Simulation summary

Q: What does r2SCAN meta-GGA give for a (110)-oriented film of MnFe₂PdNi₂ (thickness ≈ 7 Å, Co substituted for the outermost Mn)?
A: The N(E) within ~0.2 eV of EF is 0.674 states/eV per atom, the spin polarization around the Fermi energy is -55.14 % and the largest single-site spin moment (m_max) is 3.855 μB.

Q: What does r2SCAN+SOC give for Ir₄Al(101) (I4/m) (t_film = 9.7 Å)?
A: The N(E) within ~0.2 eV of EF is 0.840 states/eV per atom.